DFT results

Crystal; Case; Method; Remark; Energy (enthalpy) relative to AbBcA BaCcB stacking [meV per unit cell]; Interlayer separation measured between the facing planes of atoms [Å]
bilayer of α-In2Se3 (fourfold side up) on α-In2Se3 (fourfold side down) in AbBcA AcBbA stacking; at 2 GPa vertical pressure, sites listed from the bottom up, capitals for anions; DFT-LDA; "not checked against measurements; a layer's own planes slip at some shifts, so it may keep its form only by symmetry"; 250.50; 3.400